HSEsol predicts that Heusler NbNi2Ga (space group Fm-3m) has a density of states within about 0.2 eV of the Fermi level of 0.365 states/eV per atom and a mean Fermi velocity of 4.930 10⁵ m/s.
vdW-DF3-opt2 gives AlGaMn$_4$ (space group No. 65) a density of states within about 0.2 eV of the Fermi level of 1.019 states/eV per atom.
evGW0@r2SCAN predicts that MgRbAsBrCl$_5$ (space group No. 1) has a calculated band gap of 5.88 eV.
r2SCAN meta-GGA gives KNiF2Cl2 (space group P4/mmm) a density of states within about 0.2 eV of the Fermi level of 0.213 states/eV per atom.
PBEsol+U predicts that ZnTiO3 (space group P-1) (+2% biaxial strain in the (001) plane, other dimensions held) has a calculated smallest direct gap of 3.799 eV. Experimentally, unstrained ZnTiO3 (R-3) has a band gap of 3.1 eV.
DFT (PBEsol) gives CuZnV$_2$ (space group No. 99) a resistivity times mean free path, ρλ (in the basal plane) of 5.826 10⁻¹⁶ Ω m² and a resistivity times mean free path, ρλ (along c) of 18.77 10⁻¹⁶ Ω m².
r2SCAN meta-GGA predicts that wurtz-stannite ZnCu$_2$SiS$_4$ has a longest distance from Zn to its first shell of neighbours of 2.365 Å.
r2SCAN meta-GGA predicts that perovskite TaKO$_3$ (sheared by +1.2% between the [001] and [110] axes) has a mean electronic relative permittivity of 4.910 and a long-wavelength refractive index (mean over directions) of 2.216. Measurements on unstrained TaKO3 (Pm-3m) find an electronic permittivity of 4.592 and a refractive index of 2.14 (single crystal, long-wavelength electronic limit n_inf, extrapolated).